DFT results

formula & space group & method & remark & energy of mixing from BeHg3S4 and BePb3S4 in the P-43m structure [meV/atom] \\
\hline
Be1 Hg2 Pb1 S4 & P$\bar{4}$2m & SCAN & doubtful: the cell and its end members may not have kept one structure & 16.34 \\